First-principles data

When SrRu2B2 [I4/mmm] is calculated with DFT-r2SCAN, the average imaginary part of the interband relative permittivity (800–2500 nm) is 11.

We ran DFT-r2SCAN on MgPd7Se2 [I4/mmm] and found that its average imaginary part of the interband relative permittivity (800–2500 nm) is 36.

We ran DFT-r2SCAN on La₃Y₂TaN₆ (lanthanum yttrium tantalum nitride) [C2/m] and found that its average imaginary part of the interband relative permittivity (800–2500 nm) is 6.2.

We ran DFT-r2SCAN on Zr₂NbGe₆ (zirconium niobium germanide) [C222] and found that its average imaginary part of the interband relative permittivity (800–2500 nm) is 32.

We ran DFT-r2SCAN on Hf₃GaCN [P3̄m1] and found that its average imaginary part of the interband relative permittivity (800–2500 nm) is 34.

When Ag₂Au₂Zn₃ intermetallic [C2/m] is calculated with DFT-r2SCAN, the average imaginary part of the interband relative permittivity (800–2500 nm) is 38.

We ran r2SCAN+U on AgMnO₃ (silver manganese oxide) [Cmmm] and found that its average imaginary part of the interband relative permittivity (800–2500 nm) is 5.0.

When TaCo₂Pd intermetallic [P4/mmm] is calculated with DFT-r2SCAN, the average imaginary part of the interband relative permittivity (800–2500 nm) is 23.

We ran DFT-r2SCAN on IrPt₂ intermetallic [P3̄m1] and found that its average imaginary part of the interband relative permittivity (800–2500 nm) is 78.

When Ba₂Mg₄AuGe₃ (barium magnesium gold germanide) [P4̄m2] is calculated with DFT-r2SCAN, the average imaginary part of the interband relative permittivity (800–2500 nm) is 20.

When Ba2Zn4SnSi3 [P4mm] is calculated with DFT-r2SCAN, the average imaginary part of the interband relative permittivity (800–2500 nm) is 16.

When Y₂CoPdGe₄ (yttrium cobalt palladium germanide) [Amm2] is calculated with DFT-r2SCAN, the average imaginary part of the interband relative permittivity (800–2500 nm) is 28.

When Hf₅Ga₃ intermetallic [P6₃/mcm] is calculated with DFT-r2SCAN, the average imaginary part of the interband relative permittivity (800–2500 nm) is 27.

We ran DFT-r2SCAN on LaAgGa2 [Cmcm] and found that its average imaginary part of the interband relative permittivity (800–2500 nm) is 36.

We ran DFT-r2SCAN on NiAu₆Zn₂ intermetallic [C2/m] and found that its average imaginary part of the interband relative permittivity (800–2500 nm) is 44.

We ran DFT-r2SCAN on FeCoB₂ (iron cobalt boride) [Pmn2₁] and found that its average imaginary part of the interband relative permittivity (800–2500 nm) is 36.

We ran DFT-r2SCAN on Cu₂SBr₂ [C2/m] and found that its average imaginary part of the interband relative permittivity (800–2500 nm) is 9.1.

When Sc₆CoP₂ (scandium cobalt phosphide) [P6̄2m] is calculated with DFT-r2SCAN, the average imaginary part of the interband relative permittivity (800–2500 nm) is 28.

When TaMoSb (tantalum molybdenum antimonide) [P4/nmm] is calculated with r2SCAN+rVV10, the average imaginary part of the interband relative permittivity (800–2500 nm) is 38.

When Ti₄NbRu₃ intermetallic [Pmmm] is calculated with DFT-r2SCAN, the average imaginary part of the interband relative permittivity (800–2500 nm) is 34.

When LaNiOs [Imma] is calculated with DFT-r2SCAN, the average imaginary part of the interband relative permittivity (800–2500 nm) is 44.

We ran DFT-r2SCAN on Sc2TiAuO [P4/mmm] and found that its average imaginary part of the interband relative permittivity (800–2500 nm) is 27.

We ran DFT-r2SCAN on Cu₇Se₂S₂ [Cmmm] and found that its average imaginary part of the interband relative permittivity (800–2500 nm) is 3.1.

We ran DFT-r2SCAN on Ti3C2 [C2/m] and found that its average imaginary part of the interband relative permittivity (800–2500 nm) is 23.